Computed values

2H-WSe2, point defect H(Se) / r²SCAN+rVV10 with HSE06 band edges (remark: this method missed its lab check) / E(+1/0) - E_VBM 0.47 eV / E_CBM - E(+1/0) 1.03 eV / E(0/−1) - E_VBM 1.03 eV / E_CBM - E(0/−1) 0.47 eV
4H-SiC, point defect Au(i), minimum-energy configuration at every charge state / DD-r²SCAN (remark: not checked against measurements) / E(+2/+1) - E_VBM 0.72 eV / shift per unit pressure of the (+2/+1) defect level measured from the valence band edge, E_T − E_V 3 meV/GPa / d[E_C − ε(+2/+1)]/dP 0 meV/GPa
HfZrO4 (space group P-1), point defect Gd(Zr), ordered alloy / r²SCAN with HSE06 band edges + a polaron self-interaction correction (remark: a charge may not be stable; the host's gap may be too narrow; the carriers probably lie mostly on the host's atoms; this method missed its lab check; 4f levels left out) / E(+1/0) - E_VBM 0.66 eV / E_CBM - E(+1/0) 4.72 eV / E(0/−1) - E_VBM 0.77 eV / E_CBM - E(0/−1) 4.61 eV
m-HfO2, point defect Ru(i), minimum-energy configuration at every charge state / HSE06 hybrid DFT (remark: the spin is unsure; not checked against measurements) / E(+2/+1) - E_VBM 2.70 eV / shift per unit pressure of the (+2/+1) defect level measured from the valence band edge, E_T − E_V -5 meV/GPa / d[E_C − ε(+2/+1)]/dP 5 meV/GPa
beta-Si3N4, P(Si)–O(N), minimum-energy configuration at every charge state / DD-r²SCAN (remark: not checked against measurements) / E(0/−2) - E_VBM 5.16 eV / shift per unit pressure of the (0/-2) defect level measured from the valence band edge, E_T − E_V 16 meV/GPa / d[E_C − ε(0/-2)]/dP -2 meV/GPa
an adatom of C on free-standing monolayer 2H-MoTe2 / rev-vdW-DF2 (remark: the same atoms are lower as another defect; such values missed their lab check) / E(0/−2) - E_VBM 1.53 eV / E_CBM - E(0/−2) -0.42 eV / charge-state transition energy E(0/-2) on the absolute vacuum scale -3.55 eV
AlSb, point defect Ti(i) / DD-RSH-CAM (remark: a lower state may be missing; spin-orbit coupling matters here, and is left out; a less sure level; may be too deep; less sure for a partly filled d or f shell; this method missed its lab check) / E(+1/0) - E_VBM 1.67 eV / E_CBM - E(+1/0) 0.12 eV
zinc-blende GaAs (space group F-43m), B on Ga's site next to interstitial H, in its lowest form at each charge / HSE06 hybrid DFT / E(+1/0) - E_VBM 0.42 eV / shift per unit pressure of the (+1/0) defect level measured from the valence band edge, E_T − E_V 15 meV/GPa / d[E_C − ε(+1/0)]/dP 103 meV/GPa
O_i in a-Ga-Zn-O (Ga:Zn = 1:1), local structure when q = 0: peroxide unit, O–Ga/O–Zn = 1.91/2.00 Å for one O and 1.89/2.32 Å for the other / r2SCAN meta-GGA (remark: a learned potential made the glass; not checked against measurements, and a related check on crystals missed; one site in one model) / E(0/−2) - E_VBM 0.45 eV
Al atom adsorbed on the surface of a freestanding 1T-PtS2 monolayer / dielectric-dependent range-separated hybrid r²SCAN (remark: the same atoms are lower as another defect; such values missed their lab check) / E(+2/+1) - E_VBM 0.17 eV / E_CBM - E(+2/+1) 2.99 eV / charge-state transition energy E(+2/+1) on the absolute vacuum scale -7.09 eV / E(+1/0) - E_VBM 1.40 eV / E_CBM - E(+1/0) 1.76 eV / charge-state transition energy E(+1/0) on the absolute vacuum scale -5.87 eV
ZrO2 (space group Pca21), interstitial Li / DD-RSH-CAM (remark: the carriers may be the host's own; a lower state may be missing; this method missed its lab check) / E(+1/0) - E_VBM 5.63 eV / E_CBM - E(+1/0) 0.83 eV
AlN, point defect W(i) / r²SCAN with HSE06 band edges (remark: a lower state may be missing; the guest may have taken a host atom's site; spin-orbit coupling matters here, and is left out; less sure for a partly filled d or f shell; an unsure finite-size correction; the host's gap may be too narrow) / E(+5/+4) - E_VBM 0.46 eV / E_CBM - E(+5/+4) 5.14 eV / E(+4/+3) - E_VBM 1.17 eV / E_CBM - E(+4/+3) 4.43 eV